Computed values

Q: What does DFT (r2SCAN) give for a neutral La vacancy (next to 3 As, 1 Bi and 2 Sb) in monoclinic La4As2SbBi (P2/m) (32-atom cell, from the pure elements)?
A: The E_f is 5.83 eV.

Task: estimate the MACE-MPA-0 (machine-learned potential) result for a neutral Cu-on-Hf antisite in hexagonal HfCuZn (P-6m2) (36-atom cell, from the pure elements).
Answer: E_f 1.24 eV

Q: What does hybrid DFT (HSE06) give for a neutral Hf vacancy in monoclinic HfZrW2C4 (C2/m) (32-atom cell, from the pure elements) (remark: doubtful: it includes the strain energy of another functional's geometry)?
A: The E_f is 4.51 eV.

Task: estimate the r2SCAN+SOC result for a neutral Sr vacancy in tetragonal SrRhGe2Si (I4mm) (45-atom cell, from the pure elements) (remark: doubtful: it includes the strain energy of another functional's geometry).
Answer: E_f 3.95 eV

Q: What does rev-vdW-DF2 give for a neutral Te-on-Bi antisite (site 3 of 4) in monoclinic ordered Bi2S1.5Te1.5 (Cm) (30-atom cell, from the pure elements)?
A: The E_f is 1.63 eV.

Q: What does vdW-DF-C09 give for a neutral Zr vacancy (site 1 of 2) in tetragonal ordered Zr0.75Ti0.25N (I4/mmm) (32-atom cell, from the pure elements) (remark: doubtful: it includes the strain energy of another functional's geometry)?
A: The E_f is 4.18 eV.

Q: What does DFT (r2SCAN) give for a neutral C-on-S antisite in hexagonal Hf4C3S (P6_3/mmc) (48-atom cell, from the pure elements)?
A: The E_f is 2.36 eV.

Task: estimate the DFT-PBEsol result for neutral interstitial Al in trigonal Sc3In3Al2N8 (P3m1) (32-atom cell, from the pure elements).
Answer: E_f 3.83 eV

Q: What does DFT (r2SCAN) give for a neutral Ga vacancy in hexagonal Zr2PtGa3 (P6_3/mmc) (36-atom cell, from the pure elements)?
A: The E_f is 2.12 eV.

Q: What does PET-MAD-S 1.6 (machine-learned potential) give for a neutral Ta vacancy (9-fold site) in T2-Ta5B2Si (32-atom cell, from the pure elements)?
A: The E_f is 4.29 eV.

Q: What does DFT-PBEsol give for a neutral Ta vacancy (13-fold site) in Ta3Ni2 (I4/mmm) (25-atom cell, Ta-rich)?
A: The E_f is 3.45 eV.

Task: estimate the MS-B86bl result for a neutral N interstitial in CaHf3N4 (P63/mmc) (48-atom cell, from the pure elements) (remark: doubtful: it includes the strain energy of another functional's geometry).
Answer: E_f 2.73 eV